Calculated properties

When perovskite-phase CaTiO$_3$ with Sr occupying 1 of the Ca sites and Hf occupying 1 of the Ti sites in 8 formula units (single SQS, zero stress, space group P1, pseudocubic axes with a ≤ b ≤ c) is calculated with r²SCAN+rVV10 (remark: not checked against measurements; the perovskite cell's tilts and polarity may come from its cation order; the cell is polar, so this may be a frozen ferroelectric's response; includes local shifts around the defects), the ionic polarization calculated from formal charges is 10.4 μC/cm².
We ran HSE06-D3(BJ)//r²SCAN+rVV10 on the reaction O-Cu(hfac)* + H2O → O-Cu(OH)* + Hhfac (co-reactant's ligand exchange; following O-H* + Cu(hfac)2 → O-Cu(hfac)* + Hhfac; the grafted Cu is bonded to one O of the surface) on α-cristobalite SiO2(101) with 4.9 single silanols per nm² (1.63 nm² cell) (remark: r2SCAN+rVV10 missed its lab check on barriers; a higher saddle may lie on the way) and found that its activation barrier from the adsorbed state is 1.39 eV, its transition-state energy relative to the separated reactants is 0.40 eV, its backward barrier from the adsorbed products is 0.05 eV and its overall energy barrier including desorption (largest rise from any state to a later one) is 1.84 eV.
When the band of the rock of CH3 bonded to Si (mixed with the Si-C stretch of CH3 bonded to Si; antisymmetric Si-C stretch of CH3 bonded to Si; the 4th highest in wavenumber of 4 such; 2 modes per cell) at the reacting site after the step SiMe3Cl → SiMe3* + Cl* on pristine α-Al$_2$O$_3$(0001) (1.4 nm² surface cell) is calculated with PBEsol (remark: such values missed their lab check in r2SCAN+rVV10; other bonds also changed, which the equation doesn't show; the product may have lower forms), the intensity-weighted band center in the harmonic approximation is 651 1/cm.
When C on B's site next to N on B's site in h-BN (P63/mmc) (at the measured lattice, charge 0, C1 symmetry, local vibrational mode: the only one, mainly a stretch of N-C) is calculated with RPBE (remark: may lie within the host's longitudinal optical band), the harmonic vibrational frequency is 1573 1/cm.
When Au impurity in cubic Ru1 Si1 (Pm$\bar{3}$m) (chemical-potential range limited by precipitation of the pure elements or by vacancies forming spontaneously, without other compounds as competing phases) is calculated with RPBE on r²SCAN geometries (remark: not checked against measurements; this route is in doubt), the equilibrium interstitial diffusion activation energy Q in the Ru-rich limit, measured from its lowest-energy site is 6.80 eV and the equilibrium interstitial diffusion activation energy Q in the Si-rich limit, measured from its lowest-energy site is 6.66 eV.
We ran r²SCAN+rVV10 on a single adsorbed gold atom on (111)-oriented iridium strained 3% in biaxial tension (remark: not checked against measurements; the program warned about an electronic state) and found that its lowest hopping diffusion barrier is 0.193 eV.
We ran rev-vdW-DF2 on Rh(100) with adsorbed Rh(CH$_2$CHCH)(CO)$_2$ and found that its shortest Rh_ads–Rh_surf distance is 2.62 Å, its minimum adsorbate–surface C–Rh distance is 1.93 Å, its maximum Rh-C bond length within the adsorbate is 2.11 Å, its C-C bond length of the adsorbed species is 1.46 Å and its internal C-O bond length of the adsorbate is 1.18 Å.
When a short-circuited RuAl(110)/Hf$_{0.5}$Zr$_{0.5}$O$_2$(001)/RuAl(110) capacitor with a ferroelectric Pca2_1 film (8 cation planes thick, ordered alloy, CsCl-type RuAl strained to fit the film, abrupt single-domain model, polarization counted from cubic fluorite, with 1/2 O added for each outermost cation at its top interface, polarized toward the top interface, at the interface that the polarization points away from) is calculated with r²SCAN+rVV10 (remark: not checked against measurements), the areal density of contacts between oxygen in the film and aluminum in the electrode is 7.6 per nm², the closest O(film)···Al(electrode) contact is 1.83 Å, the mean contact distance d(O_film–Al_electrode) is 1.86 Å, the areal density of contacts between oxygen in the film and ruthenium in the electrode is 11.4 per nm², the closest O(film)···Ru(electrode) contact is 2.13 Å and the mean contact distance d(O_film–Ru_electrode) is 2.22 Å.
We ran G0W0@ωB97X-D3(BJ)//ωB97X-D3(BJ) on gaseous Mo(C2Me2)(CO)5 (name: (2-butyne)pentacarbonylmolybdenum) (remark: not checked against measurements) and found that its ionisation energy of occupied level 13, counted from the highest, degenerate levels grouped is 16.1 eV, its ionisation energy of occupied level 14, counted from the highest, degenerate levels grouped is 16.8 eV, its ionisation energy of occupied level 15, counted from the highest, degenerate levels grouped is 18.0 eV, its ionisation energy of occupied level 16, counted from the highest, degenerate levels grouped is 18.5 eV, its ionisation energy of occupied level 17, counted from the highest, degenerate levels grouped is 18.9 eV and its ionisation energy of occupied level 18, counted from the highest, degenerate levels grouped is 22.5 eV.
We ran r2SCAN on the recoil ejection of HfBr from the surface of hydroxylated monoclinic HfO2(001), with 7.6 bridging OH per nm², then modified (OH replaced by Br: 3.8 per nm²) (kick along the outward normal to the group HfBr as a whole with ligands that it shared with its neighbours, which has 5 Hf-O and 1 Br-Hf bonds to the surface and whose Hf lies 2.60 Å below the highest atom, 1.06 nm² cell at 0 K) and found that its average net atomic charge (Bader) per O atom bonded to it before the recoil is applied is -1.31 e.
When bulk AlP (F-43m) in which 3.12% of the aluminum sites are occupied by germanium (impurity density 7.6×10²⁰ cm⁻³) (periodically doped with neutral impurities, r2SCAN cell parameters from before doping, excluding SOC) is calculated with TASK on r²SCAN geometries (remark: not checked against measurements; dopant states pin the Fermi level, so the carrier count is an estimate), the M$_{tot}$ per dopant is 0.75 μB, the Ge magnetic moment is 0.15 μB and the magnetic moment on the neighbours of Ge is 0.16 μB.
We ran harmonic transition-state theory on optB88-vdW//rev-vdW-DF2 on the reaction Al(C2H5)(EtCp)* → Al(C2H5)* + (EtCp)* on Al/Ru-terminated RuAl(110) (remark: the same calculation in rev-vdW-DF2 missed its lab check on barriers) and found that its log10 of the reverse rate constant in s⁻¹ at 300 °C, per site at unit coverages is 7.5.
We ran rev-vdW-DF2 on SiH2I adsorbed on Si-terminated tetragonal MoSi2(112) precovered with 3.6 (Cp) per nm² (1.65 nm² cell) (remark: the layer rearranges into a higher form than its reference, and a lower one may exist; the search may have missed a lower arrangement of the layer) and found that its shortest Si_ads–Si_surf distance is 2.38 Å, its maximum Si-H bond length within the adsorbate is 1.50 Å and its internal Si-I bond length of the adsorbate is 2.51 Å.
We ran HSE06 on r²SCAN geometries on Mo-substituted In$_2$O$_3$ (Ia-3, 3.12% of In atoms replaced, dopant density 9.5×10²⁰ cm⁻³) (ordered neutral dopants, site CN = 6 (O neighbors), undoped-host lattice (r2SCAN), site sym. -3, w/o SOC) (remark: not checked against measurements; another form is close in energy, and other methods may prefer it) and found that its conduction band velocity normalized to the undoped band's at the level one electron per dopant would reach (corrected for the dopant array's band folding) is 0.98, its conduction-band spectral weight after unfolding, at the energy one electron per impurity atom would reach is 97 %, its Mo-projected weight of the conduction band at the E$_F$ expected for one electron per dopant is 1.2 % and its projected weight of the undoped conduction band on the atom to be replaced, at the level one electron per dopant would reach is 1.7 %.
We ran rev-vdW-DF2 on the dissociation of Si$_3$H$_8$* into SiH$_3$SiH$_2$SiH$_2$* and H* on the Si-terminated C54 TiSi$_2$(111) surface precovered with 15.4 F atoms/nm² (supercell area of 1.36 nm²) (remark: the layer has a lower arrangement that the search missed; the surface itself rearranges; counts from the reactant's rearranged layer; may include a further rebuilding of the surface) and found that its r(Si···H) of the scissile bond in the transition structure is 1.93 Å, its ν$_{imag}$ of the transition state (magnitude, slab frozen) is 687 1/cm, its net Bader charge on the adsorbate in the activated complex is -0.07 e and its ΔZPE‡ (forward) is -0.06 eV.
When Sb substituting for Si at the coincidence interface of tetragonal MoSi2(110) with TiN(001) (substituting on the most compressed Si site, one solute atom per 1.06 nm², matched at 6:12 surface cells, rotated by 1.7°, TiN strained by 2.7% and -3.8%) is calculated with r2SCAN (remark: not checked against measurements; an idealized interface, with no sites tried inside the TiN), the E$_{seg}$ relative to a substitutional site in bulk MoSi$_2$ (negative if bound) is 0.05 eV.
We ran r²SCAN+rVV10 on a vacuum-separated ZrO$_2$ (101) slab containing 6 cation planes and constructed from the tetragonal structure (space group P42/nmc) (indexed on a 3.6 × 3.6 × 5.2 Å cell, with 2 H2O taken up on each face, doped with 1 La for Zr and 1 interstitial H per 45 Å² cell, dopants in the middle layers) (remark: not checked against measurements; sensitive to the arrangement of H; the k-mesh can miss a band edge) and found that its E$_{vac}$ − E$_{VBM}$ at the surface with the higher E$_{vac}$ is 7.06 eV, its lower of the two faces' vacuum levels minus the valence band edge energy is 6.47 eV, its χ (face with higher E$_{vac}$) is 2.75 eV, its lower-vacuum-level-side electron affinity is 2.16 eV and its theoretical band gap (counting any surface states) is 4.3 eV.
We ran HSE06 ΔSCF on r²SCAN geometries on an O atom (of a hydroxyl; neighbours In at 2.09 Å (which has 6 O), In at 2.19 Å (5 O); H at 0.976 Å; 0.98 Å from the defect) at interstitial H (charge +1; as a hydroxyl; nearest metals Zn at 2.5 Å, In at 2.6 Å, In at 2.6 Å, In at 3.3 Å and Zn at 3.4 Å) in non-crystalline In–Ga–Zn oxide with [In]:[Ga]:[Zn] = 4:1:1 (remark: a learned potential made the glass; without the cell's charged background, about 0.2 eV higher per unit of positive charge) and found that its O 1s core-level binding energy shift relative to the O average in the defect-free film is 0.79 eV.
When F⁻-induced Ge–O bond scission of Ge(OH)$_3$-OH in water (1 M etchant, 3 more waters treated explicitly, associative channel) is calculated with ωB97M-V/SMD//B3LYP-D4 (remark: this method missed its lab check), the ΔG of the adduct intermediate with respect to the separate reactants at 25 °C is 9.3 kJ mol⁻¹, the Gibbs free energy of TS2 (Ge–O bond cleavage with 2 H transfers) relative to the separated reactants at 25 °C is 70.7 kJ mol⁻¹ and the Gibbs energy ΔG of the post-reactive complex relative to the reactants at infinite separation (25 °C) is 45.1 kJ mol⁻¹.
We ran r2SCAN on H interstitial near the Si(001) interface with HfSiO$_4$ (0.6 Å into the Si from interface 1, the upper (001) face of Si against HfSiO4, bonded to 1 O at charge +1, bonded to 2 Hf at charge -1) (remark: one site in one model; its depth differs with its charge; the same calculation in HSE06 missed its lab check) and found that its U_eff = E(q+1) + E(q−1) − 2E(q) at q = 0 is -1.33 eV.
We ran r²SCAN on r²SCAN+rVV10 geometries on P3̅m1 HfS$_2$ with Cl at 1.7×10²¹ cm⁻³ on 5.56% of S sites (bulk layered material, ordered neutral dopants, lattice constants fixed at pristine r2SCAN+rVV10 values, SOC neglected) (remark: not checked against measurements) and found that its n/N$_D$ is 1.
We ran DD-RSH-CAM on As on Te's site in BiSbTe3 (P2/m) (an ordered alloy, on the 2n site with 1 Sb + 2 Bi neighbours at a mean 3.04 Å) and found that its nearest-neighbor As-Sb distance (charge state -1) is 2.74 Å and its off-center distance of the As dopant, charge state -1 is 0.05 Å.
When a Zn atom (neighbours O at 1.97, 1.98, 2.02 and 2.10 Å; nearest metal Zn at 2.95 Å; 2.08 Å from the defect) at an O vacancy (charge +2; the missing O was bonded to 2 In and 2 Zn; nearest metals Zn at 2.1 Å, In at 2.3 Å, Zn at 2.5 Å, In at 3.0 Å and In at 3.6 Å) in amorphous InZnO_x (In/Zn = 1/1) is calculated with LAK ΔSCF on r²SCAN geometries (remark: not checked against measurements; a learned potential made the glass; includes a lasting rearrangement of the glass; without the cell's charged background, about 0.2 eV higher per unit of positive charge), the Zn 2p core-level binding energy shift relative to the Zn average in the defect-free film is 0.54 eV.
We ran r²SCAN+rVV10 on rev-vdW-DF2 geometries on an ordered monolayer of the thiol C12H10S (R-SH → RS* + ½ H2, R = biphenyl-4-yl) on bare Ta(110) (3.72 molecules per nm², 2 per cell) (remark: not checked against measurements; a packing with broken molecules is lower, so the layer may not last) and found that its energy of reaction per attached molecule starting from the unfunctionalised substrate and the gas (negative if downhill) is -3.70 eV.